First-principles data

Task: estimate the BEEF-vdW on rev-vdW-DF2 geometries result for an ordered monolayer of the sulfonic acid C4H10O3S (R-SO3H → RSO3* + ½ H2, R = butyl) on bare Al(111) (remark: not checked against measurements; a thicker slab binds a little more weakly; a small difference, which magnifies errors).
Answer: reaction energy per additional molecule as coverage goes from 3.63 to 4.15 nm⁻² (negative if favourable) -1.9 eV and reaction energy per additional molecule as coverage goes from 4.15 to 4.84 nm⁻² (negative if favourable) -0.7 eV

Task: estimate the harmonic transition-state theory on RPBE//rev-vdW-DF2 result for the elementary step SiH₂F* → SiH₂* + F* on the Si-terminated ZrSi₂(021) surface, axes c < a < b.
Answer: log10 kf(200 °C) in s⁻¹ 2.9, log10 kf(300 °C) in s⁻¹ 4.5, log10 kf(400 °C) in s⁻¹ 5.7 and log₁₀(k_−1/s⁻¹), reverse step, per site with θ = 1 for each reacting adsorbate, T = 300 °C 4.3